First-principles data

LDA gives Si2GeC (Ama2) (remark: doubtful: it includes the strain energy of another functional's geometry) an energy of mixing from SiGe and SiC in the Ama2 structure of -130.1 meV/atom.